| formula | system | functional | remark | result |
|---|---|---|---|---|
| pristine p(2×2)-reconstructed Ge(100) with buckled dimers | C atom (bonded to 3 H and N; one of 2 alike) of intact adsorbed HNMe2, at a coverage of 0.78/nm² | r2SCAN ΔSCF on r2SCAN+rVV10 geometries | - | core-level C 1s binding energy (from the vacuum level of the adsorbate-free surface, calibrated to one measured line) 291.13 eV |
| amorphous Ga-Zn-O with Ga:Zn = 2:1 | O atom (bonded to 2 Ga and 2 Zn; 2.54 Å from the defect) at an O vacancy (charge 0; the missing O was bonded to 2 Ga and 1 Zn; nearest metals Ga at 1.7 Å, Zn at 1.7 Å, Ga at 2.4 Å, Ga at 3.2 Å and Ga at 3.5 Å) | HSE06 on r2SCAN geometries | such values missed their lab check; a learned potential made the glass | quadrupole coupling C_Q of ¹⁷O 3.07 MHz |
| Sb2Te3 | recoiling Te atom, tetradymite structure, bonded to 6 Sb, 140-atom cell at 0 K, at r2SCAN+rVV10's lattice, kicked along [0.61 -1 0.39 -0.08], 37° from pointing at a bonded neighbour, on a line that passes 1.6 Å from the Te atom 4.0 Å ahead, one trajectory after a recoil of 20.6 eV | r2SCAN molecular dynamics | - | distance of the struck atom from its site (at 78.21 fs) 3.16 Å; distance of the struck atom from its site (at 117.59 fs) 3.55 Å; distance of the struck atom from its site (at 179.64 fs) 3.68 Å; distance of the struck atom from its site (at 262.14 fs) 3.98 Å; distance of the struck atom from its site (at 397.14 fs) 4.01 Å; distance of the struck atom from its site (at 592.14 fs) 3.17 Å |
| the aqueous oxidation of the In-As bond of In(OH)2(H2O)-AsH2 (a cluster model of InAs) by Br2 | 3 further explicit waters, etchant at 1 mol/L, an alternative to the lowest path found, multistep oxidation | PBE0-D3(BJ)/SMD//B3LYP-D4 | this method missed its lab check; rough, as a constrained structure stands in for a saddle; the metal has fewer neighbors than in many solids, so may react far more easily than its film; the metal may hold too few waters; ωB97M-V's barriers on metals are below measured ones | Gibbs energy barrier at 25 °C (largest rise from the reactants or any minimum reached first) 7.1 kJ/mol |